First-principles data

the reaction Ru(dmbd)(CO)3* → Ru(CO)3* + dmbd* on Ru(10-15) precovered with 11.8 H per nm² (1.69 nm² cell, dmbd: 2,3-dimethylbutadiene) was studied in rev-vdW-DF2 (remark: DFT didn't follow the whole path), where its Ru-C distance in the transition state (breaking bond) equals 2.18 Å, its magnitude of the transition state's imaginary frequency (rigid slab) equals 49 cm-1, its net Bader charge on the adsorbate in the transition state equals -1.29 e and its zero-point correction to the forward barrier equals -0.03 eV. Within rev-vdW-DF2, the reaction Ru(Cp)* → Ru* + (Cp)* on Al/Ru-terminated RuAl(110) (remark: a much lower path may exist; DFT didn't follow the whole path) is found to have a Ru-C distance in the transition state (breaking bond) of 2.72 Å, a magnitude of the transition state's imaginary frequency (rigid slab) of 94 cm-1, a net Bader charge on the adsorbate in the transition state of -1.20 e and a zero-point correction to the forward barrier of -0.11 eV.